Simulation summary

bond scission of adsorbed NH₂NH that gives NH₂N* and H* on molybdenum (110); harmonic transition-state theory on r2SCAN+rVV10//rev-vdW-DF2 (remark: the same calculation in rev-vdW-DF2 missed its lab check on barriers); log₁₀ of the forward rate constant k_f (s⁻¹) at 200 °C: 3.9; log₁₀ of the forward rate constant k_f (s⁻¹) at 300 °C: 5.6; log₁₀ of the forward rate constant k_f (s⁻¹) at 400 °C: 6.8; common logarithm of the rate constant of the back reaction in s⁻¹ per site, at 300 °C and unit coverages: -2.2
loss of one O atom from adsorbed N₂O to the Ru(0001) surface, leaving N₂* and O*, at a CO precoverage of 7.9 per nm², A = 1.02 nm²; harmonic transition-state theory on RPBE//rev-vdW-DF2 (remark: the reactant is unbound in this method, so this means little); log₁₀ of the forward rate constant k_f (s⁻¹) at 200 °C: 7.5; log₁₀ of the forward rate constant k_f (s⁻¹) at 300 °C: 8.5; log₁₀ of the forward rate constant k_f (s⁻¹) at 400 °C: 9.2